According to rev-vdW-DF2, ZrIrSi (Pnma) (on the lattice of NbIrSi) has a density of states within about 0.4 eV of the Fermi energy of 0.512 states/eV per atom.

At the PBEsol level, ordered GaSb0.5P1.5 (P3m1, no. 156) shows a density of states within about 0.4 eV of the Fermi energy of 0.252 states/eV per atom.

According to r2SCAN+D3(BJ), TaWSn2S8 (P3m1, no. 156) has a density of states within about 0.4 eV of the Fermi energy of 0.208 states/eV per atom.

According to r2SCAN, UCoAl4 (P-62m) (+2% uniaxial strain along [0001]) (remark: doubtful) has a density of states within about 0.4 eV of the Fermi energy of 0.607 states/eV per atom, a spin polarization ratio near the Fermi energy of 29.46 %, a largest local spin magnetic moment μ_spin of 2.011 Bohr magnetons, an energy relative to the unstrained structure of 3.368 meV/atom and a uniaxial stress σ (positive in tension) of 3.354 GPa.

At the r2SCAN+D3(BJ) level, InSb4Te7 (P-3m1) (-1.6% biaxial strain in the (0001) plane) shows a density of states within about 0.4 eV of the Fermi energy of 0.221 states/eV per atom, an energy relative to the unstrained structure of 3.586 meV/atom and an average in-plane stress (tensile positive) of -1.204 GPa.

At the rev-vdW-DF2 level, ordered PtS1.5Te0.5 (Pm, no. 6) shows a density of states within about 0.4 eV of the Fermi energy of 0.258 states/eV per atom.

According to rev-vdW-DF2, GeW4Se10 (P-3m1, no. 164) has a density of states within about 0.4 eV of the Fermi energy of 0.467 states/eV per atom.

According to N12, Zr2Fe3Co (P63/mmc) (on the lattice of Nb2Fe3Co) has a density of states within about 0.4 eV of the Fermi energy of 1.181 states/eV per atom, a spin polarization ratio near the Fermi energy of -1.19 % and a largest local spin magnetic moment μ_spin of 0.665 Bohr magnetons.